{"formula": "molybdenum mononitride", "sg": "No. 62", "case": "Ni solute, Δμ_i ≤ 0 and vacancy E_f ≥ 0 as the only bounds on the rich limits, no limits from other compounds", "xc": "r2SCAN", "remark": "this method missed its lab check; the perfect host can distort, which makes this less sure; this route is in doubt", "equilibrium activation energy for diffusion by the Mo vacancy mechanism, relative to its most stable site (Mo-rich limit) [eV]": 3.16, "equilibrium activation energy Q for diffusion via Mo vacancies in the N-rich limit, measured from its lowest-energy site [eV]": 2.13}
{"formula": "molybdenum monocarbide", "sg": "No. 187", "case": "Cu solute, Δμ_i ≤ 0 and vacancy E_f ≥ 0 as the only bounds on the rich limits, no limits from other compounds", "xc": "PBEsol on r2SCAN geometries", "remark": "the same calculation in r2SCAN missed its lab check", "equilibrium activation energy for diffusion by the Mo vacancy mechanism, relative to its most stable site (Mo-rich limit) [eV]": 8.72, "equilibrium activation energy Q for diffusion via C vacancies in the Mo-rich limit, measured from its lowest-energy site [eV]": 4.14, "equilibrium activation energy Q for diffusion via Mo vacancies in the C-rich limit, measured from its lowest-energy site [eV]": 8.27, "equilibrium activation energy for diffusion by the C vacancy mechanism, relative to its most stable site (C-rich limit) [eV]": 5.49}
{"formula": "dimolybdenum nitride", "sg": "No. 141", "case": "Ag solute, Δμ_i ≤ 0 and vacancy E_f ≥ 0 as the only bounds on the rich limits, no limits from other compounds", "xc": "optB86b-vdW on r2SCAN geometries", "remark": "the same calculation in r2SCAN missed its lab check; the host's order may not be its lowest; the perfect host can distort, which makes this less sure; may not be converged with the cell's size; this route is in doubt", "equilibrium activation energy for diffusion by the Mo vacancy mechanism, relative to its most stable site (Mo-rich limit) [eV]": 3.34, "equilibrium activation energy Q for diffusion via Mo vacancies in the N-rich limit, measured from its lowest-energy site [eV]": 3.09}
{"formula": "molybdenum disilicide", "sg": "No. 139", "case": "Ta solute, Δμ_i ≤ 0 and vacancy E_f ≥ 0 as the only bounds on the rich limits, no limits from other compounds", "xc": "RPBE on r2SCAN geometries", "remark": "the same calculation in r2SCAN missed its lab check; may not be converged with the cell's size; this route is in doubt", "equilibrium activation energy for diffusion by the Mo vacancy mechanism, relative to its most stable site (Mo-rich limit) [eV]": 9.43, "equilibrium activation energy Q for diffusion via Mo vacancies in the Si-rich limit, measured from its lowest-energy site [eV]": 8.05}
{"formula": "dimolybdenum carbide", "sg": "No. 60", "case": "Co solute, Δμ_i ≤ 0 and vacancy E_f ≥ 0 as the only bounds on the rich limits, no limits from other compounds", "xc": "r2SCAN", "remark": "this method missed its lab check; this route is in doubt", "equilibrium activation energy for diffusion by the Mo vacancy mechanism, relative to its most stable site (Mo-rich limit) [eV]": 4.85, "equilibrium activation energy Q for diffusion via Mo vacancies in the C-rich limit, measured from its lowest-energy site [eV]": 4.60}